Simulation summary

Task: estimate the rev-vdW-DF2//r2SCAN+rVV10 result for the reaction PCl3(g) → PCl2* + Cl* (dissociative adsorption) at two neighbouring rebonded atoms at a step's foot (bare Si and bare Si) on otherwise hydrogen-terminated Si(001) 2x1 surface with rebonded SB-type steps (in-plane supercell area 4.73 nm²) (remark: not checked against measurements).
Answer: adsorption energy of the reactant before it reacts (negative values mean binding) -1.67 eV and E$_{rxn}$ (product vs. separated reactants) -3.35 eV